{"formula": "ordered HgSe0.2Te0.8", "sg": "I-4", "xc": "GGA-PBE", "calculated energy gap [eV]": 0.00}
{"formula": "Fe7Co", "sg": "Im-3m", "case": "(001) biaxial strain, ε = -1.2%", "xc": "GGA-PBEsol", "calculated energy gap [eV]": 0.00}